- bare α-quartz SiO2(0001), closed by siloxane bridges, band of the Si-O stretch of O bonded to Hf and Si (one mode per cell) at the reacting site after the step HfCl4 → HfCl3* + Cl*, supercell cross-section 1.4 nm²: r2SCAN+rVV10 (remark: such values missed their lab check in r2SCAN+rVV10; the product may have lower forms) harmonic wavenumber 1014 cm-1